perovskite-type SrTiO₃ incorporating 1 Al on the Ti sublattice and 1 H in the interstices per 4 formula units (stress-free P1 cell, most stable ordering found, pseudocubic frame with a ≤ b ≤ c, single-domain state at 0 K, strain held fixed) was studied in LDA (remark: the same calculation in r2SCAN+rVV10 missed its lab check; the cell is polar, so this may be a frozen ferroelectric's response; omits the quantum motion that keeps real SrTiO3 non-polar), where its lowest principal static permittivity equals 43.3, its middle principal static permittivity equals 70.6 and its highest principal static permittivity equals 186.
Within PBEsol, Hf-alloyed SrTiO₃ perovskite with 7 Hf on the Ti sublattice per 8 formula units (constant-strain, single-domain values at 0 K for one stress-free quasirandom P-1 structure, pseudocubic axes ordered a ≤ b ≤ c) (remark: the same calculation in r2SCAN+rVV10 missed its lab check; omits the quantum motion that keeps real SrTiO3 non-polar) is found to have a lowest principal static permittivity of 44.9, a middle principal static permittivity of 46.8 and a highest principal static permittivity of 58.7.
a (001) superlattice of rutile TiO2 and HfO2 (5 and 1 cation planes in turn, stress-free, space group C2/m, the ideal rutile cell's axes a ≤ b, single domain at 0 K and fixed strain) was studied in PBEsol (remark: the same calculation in r2SCAN+rVV10 missed its lab check; the rutile cell can't hold a distortion that may lower it; a very soft mode makes the permittivity uncertain normal to the layers; undoped rutile TiO2 comes out much too soft), where its lowest principal static permittivity equals 186, its middle principal static permittivity equals 236 and its highest principal static permittivity equals 930.
GdScO₃ (perovskite) ((001) thin film, +1% in-plane biaxial strain, P21/m, pseudocubic setting with a ≤ b, single domain, clamped cell, 0 K) was studied in LDA (remark: not checked against measurements), where its lowest principal static permittivity equals 21.1, its middle principal static permittivity equals 25.4 and its highest principal static permittivity equals 27.6.
La-doped anatase TiO₂ with 2 La substituting for Ti and 1 oxygen vacancy per 16 formula units (most stable of the configurations tested, unstressed P1 structure, axes as in ideal anatase with a ≤ b, single-domain constant-strain values at 0 K) was studied in PBEsol (remark: the same calculation in r2SCAN+rVV10 missed its lab check; the anatase cell is partly reconstructed; functionals give different space groups; the cell is polar, so this may be a frozen ferroelectric's response), where its lowest principal static permittivity equals 26.0, its middle principal static permittivity equals 43.0 and its highest principal static permittivity equals 65.1.
anatase TiO2 with 3 Zr for Ti in 8 formula units (one quasi-random cell, stress-free, space group P2, the ideal anatase cell's axes a ≤ b, single domain at 0 K and fixed strain) was studied in LDA (remark: the same calculation in r2SCAN+rVV10 missed its lab check), where its lowest principal static permittivity equals 21.8, its middle principal static permittivity equals 74.7 and its highest principal static permittivity equals 103.
rock-salt MgO with 2 Ba for Mg in 16 formula units (one quasi-random cell, stress-free, space group Fmm2, pseudocubic axes a ≤ b ≤ c, single domain at 0 K and fixed strain) was studied in PBEsol (remark: the same calculation in r2SCAN+rVV10 missed its lab check; the rock-salt cell is partly reconstructed; r2SCAN+rVV10 misses the rise in permittivity seen in real (Be,Mg)O films), where its lowest principal static permittivity equals 10.6, its middle principal static permittivity equals 12.1 and its highest principal static permittivity equals 14.6.
Within PBEsol, rutile TiO2 with 2 Al for Ti and 2 Sb for Ti in 8 formula units (lowest arrangement found, stress-free, space group Cmmm, the ideal rutile cell's axes a ≤ b, single domain at 0 K and fixed strain) (remark: the same calculation in r2SCAN+rVV10 missed its lab check; undoped rutile TiO2 comes out much too soft) is found to have a lowest principal static permittivity of 19.5, a middle principal static permittivity of 30.1 and a highest principal static permittivity of 94.7.
Within LDA, rutile-structured TiO₂ with 2 indium substituted for titanium and 2 interstitially incorporated hydrogen per 8 formula units (lowest arrangement found, stress-free, space group Ima2, the ideal rutile cell's axes a ≤ b, single domain at 0 K and fixed strain) (remark: the same calculation in r2SCAN+rVV10 missed its lab check; undoped rutile TiO2 comes out much too soft) is found to have a lowest principal static permittivity of 23.4, a middle principal static permittivity of 41.4 and a highest principal static permittivity of 57.5.
Within PBEsol, SrTiO₃ (perovskite) ((110) film at -3% biaxial strain, space group Imm2, pseudocubic axes a ≤ b, single domain at 0 K and fixed strain) (remark: the same calculation in r2SCAN+rVV10 missed its lab check; functionals disagree on whether it's polar; the cell is polar, so this may be a frozen ferroelectric's response; omits the quantum motion that keeps real SrTiO3 non-polar) is found to have a lowest principal static permittivity of 82.5, a middle principal static permittivity of 248 and a highest principal static permittivity of 292.
Within r2SCAN+rVV10 with PBEsol's Born charges and ε∞, TiO₂ in the anatase structure with O-site substitution of 1 S per 8 f.u. (stress-free, space group P1, the ideal anatase cell's axes a ≤ b, single domain at 0 K and fixed strain) (remark: this method missed its lab check; functionals give different space groups; the cell is polar, so this may be a frozen ferroelectric's response) is found to have a lowest principal static permittivity of 30.7, a middle principal static permittivity of 43.5 and a highest principal static permittivity of 84.5.
Within PBEsol, perovskite SrTiO3 with 1 Ti for Sr and 1 Sr vacancy in 8 formula units (lowest arrangement found, stress-free, space group P1, pseudocubic axes a ≤ b ≤ c, single domain at 0 K and fixed strain) (remark: the same calculation in r2SCAN+rVV10 missed its lab check; functionals give different space groups; the cell is polar, so this may be a frozen ferroelectric's response; omits the quantum motion that keeps real SrTiO3 non-polar) is found to have a lowest principal static permittivity of 24.6, a middle principal static permittivity of 56.4 and a highest principal static permittivity of 102.